First-principles data

Formula & Case & Functional & Remark & Result \\
\hline
substrate-free ZrO$_{2}$ film with a thickness of 6 cation layers, cut parallel to the (001) plane of the polar Pca21 crystal & polar axis ∥ c, H$_{2}$O adsorbed on both sides (1 per side per 27 Å² cell), the positive side losing 1 H⁺ per cell to the negative side & r2SCAN+rVV10 & not checked against measurements & expansion (+) or contraction (−) of the 1–2 cation layer spacing relative to bulk (numbering starts at the face the polarization points toward) -3.9 %; expansion (+) or contraction (−) of the 2–3 cation layer spacing relative to bulk (numbering starts at the face the polarization points toward) -0.6 %; expansion (+) or contraction (−) of the 3–4 cation layer spacing relative to bulk (numbering starts at the face the polarization points toward) -0.5 %; expansion (+) or contraction (−) of the 4–5 cation layer spacing relative to bulk (numbering starts at the face the polarization points toward) 0.1 %; expansion (+) or contraction (−) of the 5–6 cation layer spacing relative to bulk (numbering starts at the face the polarization points toward) -0.8 % \\
m-HfO$_{2}$ ($\bar{1}$11) slab in vacuum (P21/c, 5 cation layers) & before adsorption & r2SCAN+rVV10 & this method missed its lab check & interlayer relaxation between cation layers 1 and 2 relative to the bulk (numbered from the surface, averaged over both faces) 0.5 %; interlayer relaxation between cation layers 2 and 3 relative to the bulk (numbered from the surface, averaged over both faces) 0.2 % \\
substrate-free Hf$_{0.5}$Zr$_{0.5}$O$_{2}$ film with a thickness of 2 cation layers, cut parallel to the (010) plane of the polar Pca21 crystal & polar c axis, alternating Hf/Zr planes, 2 × (O → 2 F) per 27 Å² surface cell on each side & r2SCAN+rVV10 & not checked against measurements; it may have no barrier to the lower form; only metastable & interlayer relaxation between cation layers 1 and 2 relative to the bulk (numbered from the surface, averaged over both faces) 0.3 % \\